Calculated properties

Compound  Symmetry  Case  Theory  Result
(010)-oriented ordered Ta0.5Nb0.5P surface  Pc  slab thickness = 9.4 Å  HSE06 hybrid DFT  calculated E_gap 0.22 eV
Ti3Mo2Pt intermetallic  Cmmm  -  DFT (PBEsol)  V/N 15.1 Å3/atom
lead tin selenide Pb3SnSe4  C2/m  -  TASK  calculated E_gap 0.99 eV
Pt3AuZn4 intermetallic  P4/mmm  (110)-oriented surface, slab thickness = 6.0 Å  HISS  calculated E_gap 0.00 eV